First-principles data

Compound	Symmetry	System	Functional	Remark	Result
Ti8ZnSb2	C2/m	-	PET-MAD-S 1.6 (machine-learned potential)	-	volume 17.7 Å3/atom
Ga5Al3N4P4	Pm	neutral N vacancy (site 2 of 4), 32-atom cell	r2SCAN	-	average outward movement of the atoms coordinating the defect site -0.080 Å; max. displacement of host atoms 0.621 Å
MoRh₂Al(110)	P4/mmm	7.9 Å thick	r2SCAN	-	calculated band-gap energy 0.00 eV
ordered In₀.₅Al₀.₅P₀.₁₂₅As₀.₈₇₅	R3m	neutral In monovacancy (site 4 of 4), 48-atom supercell	HSE06	doubtful: the run may have ended in a false, metastable or unconverged electronic or spin state	calculated largest eigenvalue gap in the neighborhood of the Fermi level 0.506 eV; calculated energy gap between occupied and unoccupied states 0.000 eV